Computed values

At the r²SCAN level, BaLaNi2O6 (P4/mmm) shows an average DOS within approximately ±0.2 eV of the Fermi level of 0.347 states/eV per atom.
At the GGA-PBE level, the cadmium indium aluminum oxide CdInAlO4 (R3m) (on the lattice of MgInAlO4) shows a minimum optical phonon frequency ω_min at the Γ point (imaginary modes negative) of 55.87 cm⁻¹.
According to r²SCAN+rVV10, AlB3N3P (P3m1) (remark: doubtful: it includes the strain energy of another functional's geometry) has a ΔEf of -0.26 eV/atom.
According to GGA-PBE, the gold bismuth sulfide Au2BiS3 (P2_1/c) has a theoretical band-gap energy of 0.66 eV.
According to GGA-PBEsol, BiAs (P63/mmc) has a density ρ of 8.838 g/cm^3, a nearest-neighbor distance averaged over all atoms of 2.995 Å, an a-axis length of 4.085 Å, a lattice parameter c of 7.383 Å and a shortest Bi–X distance (X any atom) of 2.995 Å.
According to PET-OMat-S (machine-learned potential), intermetallic MnPdNi6 (P4/mmm) has an atomic volume of 11.6 Å³/atom.
At the r²SCAN level, the tantalum tungsten molybdenum nitride TaW2MoN4 (P-3m1) (-1.6% biaxial strain in the (0001) plane) shows an a-axis length of 2.813 Å, a lattice parameter c of 11.69 Å, a density ρ of 14.52 g/cm^3, a nearest-neighbor distance averaged over all atoms of 2.178 Å, a shortest N–X distance (X in the first shell) of 2.164 Å and a distance from N to its farthest first-shell neighbor of 2.204 Å.
According to GGA-PBEsol, bixbyite lutetia (remark: doubtful) has an a-axis length of 10.31 Å. Experiment gives Lu2O3 (Ia-3) a = 10.391 Å.